| crystal | symmetry | functional | ε$_2$ at 0.5 eV excluding the intraband (Drude) term | ε$_2$ at 0.75 eV excluding the intraband (Drude) term | ε$_2$ at 1 eV excluding the intraband (Drude) term | ε$_2$ at 1.25 eV excluding the intraband (Drude) term | ε$_2$ at 1.5 eV excluding the intraband (Drude) term | ε$_2$ at 2 eV excluding the intraband (Drude) term |
|---|---|---|---|---|---|---|---|---|
| Rh8AuB5 | C2/m | DFT-r2SCAN | 80 | 42 | 31 | 26 | 22 | 15 |
| orthorhombic Ba$_4$PI$_3$ | Cmmm | r2SCAN+rVV10 | 18 | 8.4 | 3.7 | 1.8 | 1.4 | 0.67 |